Calculated properties

rhombohedral SrMg2Zn2In2 (space group R-3m) was studied in r²SCAN, where its heat of formation equals -0.27 eV atom⁻¹.
A Mn_{Ti} center in ordered inverse spinel dimagnesium titanate (1 out of 4) was studied in r²SCAN, where its net magnetic moment of the simulation cell (spin only) equals 3 μ_B and its max. atomic spin moment ms equals 2.861 μ_B.
tetragonal Zn5SSe2Te2 (space group I-4m2) was studied in PET-OMAD-S (machine-learned potential), where its bulk modulus K equals 58 GPa.
monoclinic V9W (space group P21/m) was studied in PBEsol, where its DOS near EF (about ±0.4 eV) equals 1.470 states/eV per atom, its VRH shear modulus G equals 49.45 GPa, its aggregate Young's modulus Y (VRH) equals 137.5 GPa, its Hill-averaged Poisson ratio equals 0.390, its longitudinal sound velocity vl (polycrystalline) equals 5.830 km s⁻¹ and its transverse elastic wave velocity in the polycrystal equals 2.475 km s⁻¹.
Within HSE06, orthorhombic ZnInNO (space group Pca21) is found to have an a-axis length of 5.886 Å, a b of 6.813 Å, a c lattice constant of 5.470 Å, a density of 6.365 g/cc, a mean nearest-neighbor separation of 2.024 Å and a minimum atomic pair distance r_min of 1.977 Å.
Within r²SCAN, monoclinic MgCdHgTe3 (space group Cm) is found to have a harmonic average of the effective mass of holes over crystal directions of 0.256 m0.
Within HSEsol+SOC, an atomically thin sheet of rhombohedral Sr2TeBr2 (space group R-3m) (layer count 2) is found to have a VBM depth below vacuum of 6.16 eV.
Within rVV10, an atomically thin sheet of monoclinic ZrSn2S5Se (space group Cm) (number of layers: 1) is found to have a heat of formation of -0.71 eV atom⁻¹.
An atomically thin sheet of orthorhombic InGaSe2 (space group Pmm2) (layer count 2) was studied in rVV10, where its CBM depth below vacuum equals 4.84 eV.
Within PBEsol, the hexagonal Hf4C2AsS (11-20) surface (space group P-6m2) (slab thickness = 5.0 Å) is found to have a workfunction of 3.76 eV.
orthorhombic Ti3SnO8 (space group Immm) was studied in PBEsol, where its electron effective mass equals 0.79 m0.
Within LDA, a slab model of the (11-20) surface of SrMgZn2Ge2 (slab thickness of about 9 Å, indexed in the ordered cell, Zn atoms nearest the surface replaced with Cd) is found to have a calculated energy gap of 0.00 eV.